Computed values

Task: estimate the HSEsol result for Pb2PtHfSn2O12 (P2/c, No. 13).
Answer: calculated band gap 1.8 eV

Q: What does r2SCAN give for BaNi2Al9 (P6/mmm, No. 191)?
A: The bulk modulus is 86 GPa.

Task: estimate the r2SCAN result for W4Mo4Re3Si22 (C2/m, No. 12).
Answer: density 8.70 g/cm³, formation energy ΔEcp relative to the most competing phases 38 meV/atom, cohesive energy 5.80 eV per atom and electronic density of states at the Fermi level N(EF) 0.25 per eV per atom

Task: estimate the r2SCAN+rVV10 result for (COS)2(CO2)9 (Pc, No. 7).
Answer: net magnetization 0.0 μ_B/atom

Q: What does r2SCAN+rVV10 give for alpha-CdIn2Se4?
A: The E_form is -0.7 eV per atom.

Task: estimate the r2SCAN result for Sc2Ti3Si4 (P41212, No. 92).
Answer: volume per atom 16 A^3/atom

Task: estimate the r2SCAN+rVV10 result for the (11-20) surface of NiAs-type MgTe (P63/mmc).
Answer: ionisation potential from a semi-local functional 5.44 eV and semilocal EA 4.05 eV

Task: estimate the r2SCAN result for CoNi7 (P21/m, No. 11).
Answer: maximum on-site magnetic moment 2.05 μB, net magnetization 0.96 T, absolute value of the spin polarization at EF 75 % and energy change from FM to the most stable non-FM ordering 21 meV per magnetic atom

Task: estimate the r2SCAN result for LiCu3AlSbO6 (P-6c2, No. 188).
Answer: E_form -1.7 eV per atom

Q: What does HSEsol give for CaCu16Be7Ge8Te32 (P-4)?
A: The volume per atom is 26 A^3/atom.

Task: estimate the r2SCAN+U+rVV10 result for CoMn2O6 (P-31m, No. 162).
Answer: modulus of rigidity (G) 48 GPa and Young modulus 119 GPa

Task: estimate the r2SCAN result for a (001) slab of Ti4N5 (C2/m, No. 12).
Answer: surface energy σ 1.3 J/m^2

Task: estimate the r2SCAN result for Sc4Ni5Si (P4/m, No. 83).
Answer: volume per atom 15 A^3/atom

Q: What does r2SCAN give for ZnSn3O7 (P-1)?
A: The volume per atom is 12 A^3/atom.

Q: What does r2SCAN+rVV10 give for the (210) surface of InAl3Sb4 (P-43m)?
A: The surface energy σ is 0.8 J/m^2.

Task: estimate the HSE06 result for Nb4FeOs3Sb4 (P-43m, No. 215).
Answer: calculated direct gap Eg^dir 1.75 eV and bandgap calculated with spin–orbit coupling (SOC) 0.96 eV

Task: estimate the r2SCAN result for Cu2Ta2Re2O11Te2 (I4/mmm).
Answer: volume per atom 16 A^3/atom

Task: estimate the HSE06 result for Be4Si3C5 (I-4m2, No. 119).
Answer: calculated direct gap Eg^dir 1.98 eV

Task: estimate the r2SCAN result for a (001) slab of IrPt3Si2 (I-42d, No. 122).
Answer: E_vac − EF 5.2 eV

Task: estimate the r2SCAN+rVV10 result for the (11-20) surface of Pt2BP7F24 (R3m).
Answer: surface energy σ 0.1 J/m^2

Q: What does r2SCAN give for the (010) surface of LiIn7Ge7O24(SO4) (P1)?
A: The surface energy σ is 1.1 J/m^2.

Q: What does r2SCAN give for Hf2Co3Ni (R-3m, No. 166)?
A: The calculated band gap is 0.0 eV.

Q: What does r2SCAN+rVV10 give for Ag3NbS4 (P-43m)?
A: The E_form is -0.5 eV per atom.

Q: What does r2SCAN+rVV10 give for CsHf8GaSi5Te2 (Amm2, No. 38)?
A: The Wulff-shape surface energy Σγ_hkl A_hkl/ΣA_hkl is 0.51 J/m^2, the percentage area of the main crystallographic form in the equilibrium habit is 74 %, the flatness of the crystal's equilibrium form is 5.91, the elongation of the equilibrium crystal shape is 1.02, the sphericity of the Wulff shape is 0.57 and the formation energy of a 5 nm nanoparticle is -0.685 eV per atom.

Q: What does r2SCAN give for the (100) surface of LiCoC4O4 (P-43m) (no spin)?
A: The VBM depth below vacuum is 6.0 eV.

Task: estimate the r2SCAN result for Ni2CuZn4 (I4/mmm, No. 139).
Answer: density 8.59 g/cm³, formation energy ΔEcp relative to the most competing phases 32 meV/atom, cohesive energy 2.90 eV per atom and electronic density of states at the Fermi level N(EF) 0.40 per eV per atom

Q: What does r2SCAN+U give for NiFe2O4 (P4122)?
A: The maximum on-site magnetic moment is 3.94 μB, the net magnetization is 0.32 T and the energy change from FM to the most stable non-FM ordering is -208 meV per magnetic atom.
Experimentally, NiFe2O4 (inverse spinel, Fd-3m) has an ordered moment of 4.86 μB (for Fe, tetrahedral A site, neutron diffraction). Experimentally, NiFe2O4 (spinel, Fd-3m) has a saturation magnetisation of 0.339 T (298 K).

Task: estimate the HSE06, as a correction to r2SCAN+rVV10 result for a (001) slab of Rb2Li2SeS (P4mm, No. 99).
Answer: HSE06 depth of the valence band maximum below the vacuum level 2.87 eV and HSE06 electron affinity -0.74 eV

Q: What does r2SCAN+rVV10 give for NaPb14GdS16 (I4/mmm, No. 139)?
A: The density is 7.20 g/cm³, the formation energy ΔEcp relative to the most competing phases is 9 meV/atom and the cohesive energy is 3.89 eV per atom.

Task: estimate the r2SCAN+rVV10 result for B2 CsBr.
Answer: modulus of rigidity (G) 11 GPa and Young modulus 28 GPa
Experiment gives it a shear modulus of 8.6 GPa and a Young's modulus of 22.4 GPa (polycrystal, 293 K, Hill average computed from single-crystal elastic constants).

Q: What does r2SCAN give for a (0001) slab of Ti2V2Au6N3 (R-3m, No. 166)?
A: The surface energy σ is 0.9 J/m^2.

Q: What does r2SCAN give for Hf8C3N4 (C2/m, No. 12)?
A: The E_form is -1.5 eV per atom.